Within r2SCAN+rVV10, the etch step (*C)2(*CH)CH + H(g) → (*C)(*CH)CH2 + *C• (H• breaking the C-C back bond) on diamond(100)-(2×1) surface whose dimer atoms each carry one H (1.01 nm² supercell) is found to have a length of the new C-H bond in the product of 1.10 Å.